Computed values

compound  symmetry  system  method  remark  result
Fe2CoAl  P4/mmm  -  EAM (force field)  doubtful: it relaxed to a cell whose proportions differ from the given one's by over 8%  lowest optical phonon at the zone centre (negative if imaginary) 188.3 cm⁻¹
HfAl  P-6m2  -  PBEsol  -  lowest optical phonon at the zone centre (negative if imaginary) 146.5 cm⁻¹
Na2HCl  R-3m  +2% biaxial strain in the (0001) plane  PBEsol  -  lowest optical phonon at the zone centre (negative if imaginary) 126.0 cm⁻¹; mean electronic relative permittivity 2.845; long-wavelength refractive index (mean over directions) 1.687; birefringence (extraordinary less ordinary index) -0.039
HfSnS2Se2  P3m1  +3% biaxial strain in the (0001) plane, other dimensions held  PBE+D3(BJ)  -  lowest optical phonon at the zone centre (negative if imaginary) 21.23 cm⁻¹; mean electronic relative permittivity 9.304; long-wavelength refractive index (mean over directions) 3.050